Calculated properties

DFT (r2SCAN) run on CaCuGa [Pnma] finished: plasma frequency = 4.01 eV, rms Fermi velocity = 5.44 ×10⁵ m/s, resistivity times mean free path = 18.1 ×10⁻¹⁶ Ω m², lowest plasma frequency = 3.43 eV, highest plasma frequency = 4.45 eV, resistivity times mean free path along best axis = 15.1 ×10⁻¹⁶ Ω m²